DFT results

crystal  symmetry  case  method  remark  result
w-AlN  -  titanium dopant on an aluminum site adjacent to a zirconium dopant on an aluminum site, charge state -2  DFT (r2SCAN)  -  Bader charge of N (one atom 1.6 Å from the defect's centre) -2.13 e; Bader charge of N (one atom 2.0 Å from the defect's centre) -2.35 e; Bader charge of Al (mean over 2 atoms 2.7 Å from the defect's centre) 2.38 e; Bader charge of N (mean over 2 atoms 2.8 Å from the defect's centre) -2.31 e; Bader charge of Al (mean over 2 atoms 2.9 Å from the defect's centre) 2.39 e; Bader charge of N (one atom 2.9 Å from the defect's centre) -2.30 e
hydroxylated monoclinic HfO2(-111) slab carrying 2.3 terminal OH groups, 2.3 bridging OH groups and 2.3 H2O molecules per square nanometer of surface  -  N atom (in C6H18N3Sn; bonded to 2 C and Sn; accepting an H bond from O) of the adsorbed product of the step O-H* + Sn(NMe2)4 → O-Sn(NMe2)3* + HNMe2, coverage 0.76 × 10¹⁴ cm⁻²  r2SCAN on r2SCAN+rVV10 geometries  the product may have lower forms  Bader charge of N (ground state) -1.28 e; Bader charge of N (with the core hole, counting its charge) -1.20 e; adsorbate's gain of Bader electrons with the core hole (which overstates the charge transfer) 0.22
h-BN  P63/mmc  C on B's site next to a vacancy of N, at the measured lattice, charge 0, atom: N with 1 C at 1.38 Å and 2 B at 1.46 to 1.47 Å, 1.4 Å from the defect  DFT (r2SCAN)  the vacancy's electrons may be shared out unevenly  Bader charge of N (ground state) -1.92 e; change in the Bader charge of N (from the perfect crystal) 0.30 e
pristine Co(0001)  -  N atom (bonded to N, and to Co of the surface) of intact adsorbed N2, coverage 1.19 × 10¹⁴ cm⁻²  r2SCAN on r2SCAN+rVV10 geometries  -  Bader charge of N (ground state) -0.55 e; Bader charge of N (with the core hole, counting its charge) -0.88 e; adsorbate's gain of Bader electrons with the core hole (which overstates the charge transfer) 0.96